DFT results

Within PBE, Zn2SeTe in P3m1 (uniaxial [0001] strain of +1%) is found to have a strain averaged over the two transverse directions of -0.215 %. BaSrMg4Bi4 in P-3m1 (uniaxial [1-100] strain of +1.2%) was studied in PBE, where its strain averaged over the two transverse directions equals -0.294 %. Within rev-vdW-DF2, Bi2CoNiO6 in P4mm (uniaxial [001] strain of -1%) is found to have a strain averaged over the two transverse directions of 0.208 %. Within PBE, Ta3NbRu4 in I4/mmm (uniaxial [001] strain of +3.6%) is found to have a strain averaged over the two transverse directions of -1.148 %.